## scheelite-type CaMoO4 (I4_1/a), (112) facet, O termination above O
r2SCAN results
theoretical gap at face: 3.63 eV

## ZrNF (P21/c), (100) surface, ending in F over Zr
r2SCAN results
theoretical gap at face: 2.39 eV

## Zn2Sn2As3P (C2), (100) facet, a half layer of As termination above ZnSn
r2SCAN+rVV10 results
theoretical gap at face: 0.58 eV

## Y2MgVO6 (P2_1/c), (010) facet, 2 O termination above Y
r2SCAN+U results
theoretical gap at face: 0.96 eV

## HfGe2O6 (C2/c), (11-1) surface, ending in O over Ge
r2SCAN results
theoretical gap at face: 4.07 eV

## SrNi(SeO4)2 (R-3), (11-212) facet, O (out of SrNiSe2O6) termination above O, SrNiSe2O5 (out of SrNiSe2O6) and O
r2SCAN+U results
theoretical gap at face: 3.43 eV

## IrF3 (R-3c), (10-11) facet, a half layer of Ir termination above F
r2SCAN results
theoretical gap at face: 0.00 eV

## CaSnO3 (Pnma), (001) facet, 2 O termination above O
r2SCAN results
theoretical gap at face: 2.24 eV

## C4H8Li2O8 (P-1), (012) surface, ending in CHO2 over LiC2H3O
r2SCAN+rVV10 results
theoretical gap at face: 1.63 eV

## NiGa2S4 (P-3m1), (0001) facet, S termination above Ga
r2SCAN+rVV10 results
theoretical gap at face: 1.13 eV

## Mn2VSbO6 (P2_1/c), (10-1) facet, a half layer of O termination above a half layer of O and O
r2SCAN+U results
theoretical gap at face: 1.25 eV

## T-La2CuO4 (I4/mmm), (001) facet, O termination above La
r2SCAN results
theoretical gap at face: 0.57 eV

## Na2UTe2O10 (C2/m), (20-1) facet, O termination above Na
r2SCAN results
theoretical gap at face: 2.41 eV

## SrSnS3 (Pnma), (101) surface, ending in S over Sr
r2SCAN results
theoretical gap at face: 0.86 eV

## Ba2MgMoO6 (Fm-3m), (111) facet, a half layer of Mg termination above BaO3
r2SCAN results
theoretical gap at face: 2.38 eV

## C10H12FeN6O2PdS4 (P-1), (011) facet, C termination above H
r2SCAN+rVV10 results
theoretical gap at face: 0.29 eV

## C10H18O4Sn2 (P-1), (01-1) facet, H termination above 2 H (out of 3 H), C, a half layer of H, Sn, HC, H (out of 3 H), C, H, 2 H and H
r2SCAN+rVV10 results
theoretical gap at face: 2.45 eV

## LaCuW2O8 (P-1), (100) facet, O termination above O and LaO
r2SCAN results
theoretical gap at face: 1.50 eV

## monoclinic BaBiO3 (C2/m), (20-1) facet, a half layer of Bi termination above O
r2SCAN results
theoretical gap at face: 0.00 eV

## Mg5Si2O8F2 (P21/c), (10-2) surface, ending in F over Mg
r2SCAN results
theoretical gap at face: 4.93 eV

## B1 CaO, (110) facet, a half layer of CaO termination above CaO
r2SCAN results
theoretical gap at face: 3.47 eV

## EuBi2O4Br (P4/mmm), (102) facet, O termination above O and Bi
r2SCAN results
theoretical gap at face: 0.73 eV

## double perovskite Sr2YTaO6, (010) facet, O termination above O and SrO
r2SCAN results
theoretical gap at face: 3.82 eV

## stannite Cu2HgSiTe4 (I-42m), (110) facet, a half layer of Cu termination above Te
r2SCAN+rVV10 results
theoretical gap at face: 0.30 eV